{"formula": "HfTaNbRu3", "sg": "P4mm", "xc": "vdW-DF-C09", "remark": "doubtful: it includes the strain energy of another functional's geometry", "heat of formation [eV/atom]": -0.41}
{"formula": "AlB2P2As", "sg": "I-4m2", "case": "+1% biaxial strain in the (001) plane", "xc": "HSE06 hybrid DFT", "theoretical bandgap energy [eV]": 1.40}
{"formula": "BaCaZr2O6", "sg": "Imm2", "xc": "rSCAN", "remark": "doubtful: it includes the strain energy of another functional's geometry", "heat of formation [eV/atom]": -3.61}
{"formula": "In2Al2AsBi3", "sg": "R3m", "xc": "r2SCAN meta-GGA", "remark": "without LO-TO splitting", "highest optical phonon frequency at Γ [cm⁻¹]": 341}
{"formula": "Mg2SiSe4", "sg": "I-42m", "xc": "PET-OMat-S (machine-learned potential)", "Voigt–Reuss–Hill shear modulus [GPa]": 10.48, "Young's modulus E in the Hill approximation [GPa]": 27.93, "elastic stiffness constant C11 [GPa]": 41.65, "elastic stiffness constant C12 [GPa]": 16.43, "elastic stiffness constant C13 [GPa]": 25.38, "elastic stiffness constant C33 [GPa]": 33.18}
{"formula": "MgZnCd2Te2Se2", "sg": "Cm", "xc": "r2SCAN meta-GGA", "m_h* (harmonic average over directions) [m0]": 0.297, "maximum phonon frequency at Γ (simulation cell) [cm⁻¹]": 294.5, "enthalpy of mixing ΔH_mix from the Cm end members MgZnCd2Te4 and MgZnCd2Se4 [meV atom⁻¹]": 29.88}
{"formula": "MgZn4Te5", "sg": "I-4", "xc": "DFT (PBEsol)", "a [Å]": 9.704, "c-axis length [Å]": 6.148, "ρ [g cm⁻³]": 5.300, "mean nearest-neighbor separation [Å]": 2.644, "average distance from Zn to its 4 nearest neighbors [Å]": 2.632}
{"formula": "Nb2VRh", "sg": "P4/mmm", "case": "+1.5% biaxial strain in the (001) plane", "xc": "r2SCAN meta-GGA", "lowest optical-branch frequency at the BZ center (negative for an imaginary mode) [cm⁻¹]": 114.2}